When the reaction O-H* + CCTBA → O-Co2(CO)6(C6H10·H)* (CCTBA = dicobalt hexacarbonyl tert-butylacetylene) on methyl-terminated amorphous SiO2 with residual OH (2.8 Si-CH3 and 1.4 OH per nm²), a model of SiOCH (1.45 nm² cell, gas at 10 Pa) is calculated with transition-state theory on ωB97M-V//r2SCAN+rVV10 (remark: r2SCAN+rVV10 missed its lab check on sticking probabilities; a lower path may exist; its electronic state is in doubt; one patch of a glass that a learned potential made; the product can fall back, so it assumes a further step that takes 1 s; the slab may have a lower form; with estimated vibrations), the lg(r_net / s⁻¹) per site, competing pathways excluded, T = 150 °C is -24.3, the lg(r_net / s⁻¹) per site, competing pathways excluded, T = 250 °C is -20.3, the lg(r_net / s⁻¹) per site, competing pathways excluded, T = 350 °C is -17.7 and the lg(r_net / s⁻¹) per site, competing pathways excluded, T = 450 °C is -17.1. When the reaction C4H9S* → C4H8 + S* + H* at a full inhibitor layer of butanethiol (bound by BuSH + NH2* → C4H9S* + NH3; 3.8 per nm²) on amino-functionalized HfO2(001) (monoclinic phase, μ-NH2 coverage 3.8/nm², μ-OH coverage 3.8/nm²) (1.06 nm² cell) is calculated with transition-state theory on HSE06-D3(BJ)//r2SCAN+rVV10 (remark: r2SCAN+rVV10 missed its lab check on layers' densities and losses; a higher saddle may lie on the way; other bonds change too; the slab has a lower form; with estimated vibrations), the lg(r_net / s⁻¹) per site, competing pathways excluded, T = 150 °C is -22.4, the lg(r_net / s⁻¹) per site, competing pathways excluded, T = 250 °C is -15.5, the lg(r_net / s⁻¹) per site, competing pathways excluded, T = 350 °C is -10.8 and the lg(r_net / s⁻¹) per site, competing pathways excluded, T = 450 °C is -7.4. We ran transition-state theory on rev-vdW-DF2//r2SCAN+rVV10 on the reaction Y(MeCp)3 → C18H20Y* + H* (by C-H scission, on the surface's metal atoms; Y(MeCp)3 = tris(methylcyclopentadienyl)yttrium) at a full inhibitor layer of aniline (bound by aniline → C6H6N* + ½ H2; 4.5 per nm²) on clean TiN(100) (1.78 nm² cell, gas at 10 Pa) (remark: not checked against measurements; a higher saddle may lie on the way; a product has no bond to the surface, and might desorb; assumes that the H is carried off; from a constrained structure, not a true saddle; other bonds change too; with estimated vibrations) and found that its lg(r_net / s⁻¹) per site, competing pathways excluded, T = 150 °C is -35.1, its lg(r_net / s⁻¹) per site, competing pathways excluded, T = 250 °C is -28.6 and its lg(r_net / s⁻¹) per site, competing pathways excluded, T = 350 °C is -24.1. When the reaction MoO2Br* + H2 → MoHOBr(OH)* on amorphous Ta2O5 with 4.7 OH per square nanometre, following O-H* + MoO2Br2 → O-MoO2Br* + HBr (1.27 nm² cell, gas at 10 Pa) is calculated with transition-state theory on rev-vdW-DF2//r2SCAN+rVV10 (remark: not checked against measurements; one patch of a glass that a learned potential made; the precursor's own reaction is doubtful; the product can fall back, so it assumes a further step that takes 1 s; the reference surface relaxed to a lower form; the slab has a lower form; with estimated vibrations), the lg(r_net / s⁻¹) per site, competing pathways excluded, T = 150 °C is -19.4, the lg(r_net / s⁻¹) per site, competing pathways excluded, T = 250 °C is -17.9, the lg(r_net / s⁻¹) per site, competing pathways excluded, T = 350 °C is -16.9 and the lg(r_net / s⁻¹) per site, competing pathways excluded, T = 450 °C is -16.2. We ran transition-state theory on optB88-vdW//r2SCAN+rVV10 on the reaction [C3H4F3S]* + HfCl4 → Cl* + [C3H4F3S]HfCl3 at a full inhibitor layer of CF3C2H4SH (bound by CF3C2H4SH → C3H4SF3* + ½ H2; 6.1 per nm²), less one molecule per cell, on clean Cu(111) (1.48 nm² cell, gas at 10 Pa) (remark: not checked against measurements; from a constrained structure, not a true saddle; the reference layer relaxed to a lower form; the separated products may be too high; with estimated vibrations) and found that its lg(r_net / s⁻¹) per site, competing pathways excluded, T = 150 °C is -20.5, its lg(r_net / s⁻¹) per site, competing pathways excluded, T = 250 °C is -16.6 and its lg(r_net / s⁻¹) per site, competing pathways excluded, T = 350 °C is -13.9. When the reaction MoOCl4 → MoOCl3* + Cl* on Ru(0001), with a full layer of H in fcc hollows (1.01 nm² cell, gas at 10 Pa) is calculated with transition-state theory on r2SCAN+rVV10 (remark: this method missed its lab check on sticking probabilities; another reaction may be faster; crowded by its periodic images; the adsorbed molecule is an ion; the product can fall back, so it assumes a further step that takes 1 s; the saddle may be that of another motion), the lg(r_net / s⁻¹) per site, competing pathways excluded, T = 150 °C is -6.0, the lg(r_net / s⁻¹) per site, competing pathways excluded, T = 250 °C is -7.1, the lg(r_net / s⁻¹) per site, competing pathways excluded, T = 350 °C is -7.9 and the lg(r_net / s⁻¹) per site, competing pathways excluded, T = 450 °C is -8.4. We ran transition-state theory on rev-vdW-DF2//r2SCAN+rVV10 on the reaction RuCp2 → C10H9Ru* + H* (by C-H scission, on the surface's metal atoms; RuCp2 = bis(cyclopentadienyl)ruthenium) on Mo(110) with a (2×1) overlayer of 0.5 ML O in threefold hollow sites (1.12 nm² cell, gas at 10 Pa) (remark: this method missed its lab check on sticking probabilities; assumes that the H is carried off) and found that its lg(r_net / s⁻¹) per site, competing pathways excluded, T = 150 °C is -0.5, its lg(r_net / s⁻¹) per site, competing pathways excluded, T = 250 °C is -0.4, its lg(r_net / s⁻¹) per site, competing pathways excluded, T = 350 °C is -0.3 and its lg(r_net / s⁻¹) per site, competing pathways excluded, T = 450 °C is -0.2. We ran transition-state theory on ωB97M-V//r2SCAN+rVV10 on the reaction Si-H* + Hf(NEtMe)4 → Si-Hf(NEtMe)3* + HNEtMe (Hf(NEtMe)4 = tetrakis(ethylmethylamido)hafnium) on Si(100)(2×1) saturated with one NH2/H pair per dimer (all NH2 on one side of the row) (1.18 nm² cell, gas at 10 Pa) (remark: r2SCAN+rVV10 missed its lab check on sticking probabilities; a lower path may exist; crowded by its periodic images; with estimated vibrations) and found that its lg(r_net / s⁻¹) per site, competing pathways excluded, T = 150 °C is -8.3, its lg(r_net / s⁻¹) per site, competing pathways excluded, T = 250 °C is -7.7, its lg(r_net / s⁻¹) per site, competing pathways excluded, T = 350 °C is -7.3 and its lg(r_net / s⁻¹) per site, competing pathways excluded, T = 450 °C is -6.9. When the reaction [C6H6N]* + MoCl5 → Cl* + [C6H6N]MoCl4 at a full inhibitor layer of aniline (bound by aniline + OH* → C6H6N* + H2O; 4.9 per nm²), less one molecule per cell, on wurtzite-phase ZnO(0001) hydroxylated to a coverage of 5.6 bridge-bonded OH per nm² (1.44 nm² cell, gas at 10 Pa) is calculated with transition-state theory on rev-vdW-DF2//r2SCAN+rVV10 (remark: not checked against measurements; from a constrained structure, not a true saddle; in the adsorbed product the ligand only bridges to the surface; its electronic state is in doubt; other bonds change too; the adsorbed precursor is ionized, so this holds only at about one per cell; the polar slab has an unscreened field; the reference layer relaxed to a lower form; with estimated vibrations), the lg(r_net / s⁻¹) per site, competing pathways excluded, T = 250 °C is -11.0, the lg(r_net / s⁻¹) per site, competing pathways excluded, T = 400 °C is -8.7 and the lg(r_net / s⁻¹) per site, competing pathways excluded, T = 550 °C is -7.2. We ran transition-state theory on optB88-vdW//r2SCAN+rVV10 on the reaction Ru(EtCp)2 → C14H17Ru* + H* (by C-H scission, and then H2O leaves to the gas; Ru(EtCp)2 = bis(ethylcyclopentadienyl)ruthenium) at a full inhibitor layer of (dimethylamino)trimethylsilane (bound by SiMe3(NMe2) + H* → SiC3H9* + C2H7N; 2.8 per nm²) on wurtzite-type CoO(0001) surface with a bridging OH coverage of 5.7 nm⁻² (model of the native oxide of Co) (1.40 nm² cell, gas at 10 Pa) (remark: not checked against measurements; from a constrained structure, not a true saddle; the highest top is that of the by-product's leaving; the true top may be higher; this method nearly closes the oxide's gap; with estimated vibrations) and found that its lg(r_net / s⁻¹) per site, competing pathways excluded, T = 150 °C is -26.1, its lg(r_net / s⁻¹) per site, competing pathways excluded, T = 250 °C is -21.3 and its lg(r_net / s⁻¹) per site, competing pathways excluded, T = 350 °C is -18.1. We ran transition-state theory on optB88-vdW//r2SCAN+rVV10 on the reaction C6H12BO3* + H* → C6H13BO3 at a full inhibitor layer of pinacolborane (bound by HBpin + H* → BC6H12O2* + H2; 2.7 per nm²) on a-Al2O3 (7.2 OH/nm²) (1.11 nm² cell) (remark: r2SCAN+rVV10 missed its lab check on layers' densities and losses; one patch of a glass that a learned potential made; the slab has a lower form) and found that its lg(r_net / s⁻¹) per site, competing pathways excluded, T = 150 °C is 0.8, its lg(r_net / s⁻¹) per site, competing pathways excluded, T = 250 °C is 4.3, its lg(r_net / s⁻¹) per site, competing pathways excluded, T = 350 °C is 6.6 and its lg(r_net / s⁻¹) per site, competing pathways excluded, T = 450 °C is 8.2. We ran transition-state theory on rev-vdW-DF2//r2SCAN+rVV10 on the reaction Si(nPr)(OMe)3 → Si(nPr)(OMe)2* + OMe* (with one of the surface's OH pulled off it and onto the Si in the product's settled form, so that the unit has no bond to the surface; Si(nPr)(OMe)3 = trimethoxy(propyl)silane) on Cu2O(100) with 5.6 bridging OH per nm² (a model of copper's native oxide) (1.43 nm² cell, gas at 10 Pa) (remark: this method missed its lab check on sticking probabilities; a lower path may exist; a product has no bond to the surface, and might desorb; the product can fall back, so it assumes a further step that takes 1 s; with estimated vibrations) and found that its lg(r_net / s⁻¹) per site, competing pathways excluded, T = 150 °C is -8.4, its lg(r_net / s⁻¹) per site, competing pathways excluded, T = 250 °C is -8.2, its lg(r_net / s⁻¹) per site, competing pathways excluded, T = 350 °C is -9.6 and its lg(r_net / s⁻¹) per site, competing pathways excluded, T = 450 °C is -10.7. When the reaction [C5H7O2]* + TiCl4 → Cl* + [C5H7O2]TiCl3* at a full inhibitor layer of acetylacetone (enol) (bound by Hacac + OH* → C5H7O2* + H2O; 2.0 per nm²), less one molecule per cell, on a-TiO2 (4.1 OH/nm²) (1.46 nm² cell, gas at 10 Pa) is calculated with transition-state theory on rev-vdW-DF2//r2SCAN+rVV10 (remark: not checked against measurements; from a constrained structure, not a true saddle; one patch of a glass that a learned potential made; the product can fall back, so it assumes a further step that takes 1 s; with estimated vibrations), the lg(r_net / s⁻¹) per site, competing pathways excluded, T = 150 °C is -11.0, the lg(r_net / s⁻¹) per site, competing pathways excluded, T = 250 °C is -11.5 and the lg(r_net / s⁻¹) per site, competing pathways excluded, T = 350 °C is -11.8. We ran transition-state theory on optB88-vdW//r2SCAN+rVV10 on the reaction HfCp(OMe)3 → C8H13HfO3* + H* (by C-H scission; HfCp(OMe)3 = (cyclopentadienyl)trimethoxohafnium) at a full inhibitor layer of butanethiol (bound by BuSH → C4H9S* + ½ H2; 6.1 per nm²), less one molecule per cell, on clean W(110) (1.48 nm² cell, gas at 10 Pa) (remark: not checked against measurements; an unconfirmed saddle; assumes that the H is carried off; the inhibitors move aside, over an unknown barrier; the reference layer relaxed to a lower form; with estimated vibrations) and found that its lg(r_net / s⁻¹) per site, competing pathways excluded, T = 150 °C is -22.0, its lg(r_net / s⁻¹) per site, competing pathways excluded, T = 250 °C is -19.2 and its lg(r_net / s⁻¹) per site, competing pathways excluded, T = 350 °C is -17.3. We ran transition-state theory on HSE06-D3(BJ)//r2SCAN+rVV10 on the reaction Ru(acac)2* + H2 → RuH(acac)* + Hacac on amorphous Si3N4 with 4.3 NH2 and 4.3 NH per nm², carrying the product of N-H* + Ru(acac)3 → N-Ru(acac)2* + Hacac (2.33 nm² cell, gas at 10 Pa) (remark: not checked against measurements; a higher saddle may lie on the way; an approximate top, which may be no true saddle; its edge-sharing tetrahedra may be unusually reactive; one patch of a glass that a learned potential made; the slab has a lower form) and found that its lg(r_net / s⁻¹) per site, competing pathways excluded, T = 150 °C is -11.1, its lg(r_net / s⁻¹) per site, competing pathways excluded, T = 250 °C is -8.5, its lg(r_net / s⁻¹) per site, competing pathways excluded, T = 350 °C is -6.7 and its lg(r_net / s⁻¹) per site, competing pathways excluded, T = 450 °C is -5.5. When the reaction O-H* + HfCp(NMe2)3 → O-Hf(NMe2)3* + CpH (HfCp(NMe2)3 = (cyclopentadienyl)tris(dimethylamido)hafnium) on amorphous InGaZnO4 with 6.9 OH per nm² (1.16 nm² cell, gas at 10 Pa) is calculated with transition-state theory on r2SCAN+rVV10 (remark: this method missed its lab check on sticking probabilities; a higher saddle may lie on the way; crowded by its periodic images; one patch of a glass that a learned potential made; the slab has a lower form), the lg(r_net / s⁻¹) per site, competing pathways excluded, T = 150 °C is 3.9, the lg(r_net / s⁻¹) per site, competing pathways excluded, T = 250 °C is 4.1, the lg(r_net / s⁻¹) per site, competing pathways excluded, T = 350 °C is 4.0 and the lg(r_net / s⁻¹) per site, competing pathways excluded, T = 450 °C is 4.0. When the reaction Ge-H* + MoCl5 → Ge-MoCl4* + HCl on Ge(100)-(2×1):H with one H per dimer atom (1.28 nm² cell, gas at 10 Pa) is calculated with transition-state theory on r2SCAN+rVV10 (remark: this method missed its lab check on sticking probabilities; an electron probably moves on adsorption), the lg(r_net / s⁻¹) per site, competing pathways excluded, T = 150 °C is 3.8, the lg(r_net / s⁻¹) per site, competing pathways excluded, T = 250 °C is 3.3, the lg(r_net / s⁻¹) per site, competing pathways excluded, T = 350 °C is 2.8 and the lg(r_net / s⁻¹) per site, competing pathways excluded, T = 450 °C is 2.5.